{"formula": "(0001) surface of LaF₃", "case": "reaction LaCl* + F* + SiCl4(g) → LaCl2* + SiFCl3(g) at a top La atom (originally bonded to 9 F), 1.33 nm² cell", "xc": "rev-vdW-DF2//r2SCAN+rVV10", "remark": "not checked against measurements", "reaction energy of the ligand's uptake [eV]": -0.56}
{"formula": "AlCl₂(NC₄H₈)⁺ → AlCl₂⁺ + NC₄H₈ (gas phase)", "case": "ligand: pyrrolidino", "xc": "ωB97M-V//ωB97X-D3(BJ)", "remark": "not checked against measurements", "dissociation energy at 0 K [eV]": 3.66}
{"formula": "gaseous FeCpH(CO)⁺", "case": "quartet, rearranged, cation of: carbonyl(cyclopentadienyl)hydridoiron", "xc": "ωB97X-D3(BJ)", "zero-point energy [eV]": 2.792}
{"formula": "Ni₂SnP (nickel tin phosphide)", "sg": "Pnma", "case": "r2SCAN structure, axes b < c < a", "xc": "LAK", "ballistic conductance per area (across the (111) plane) [×10¹⁵ S/m²]": 0.565}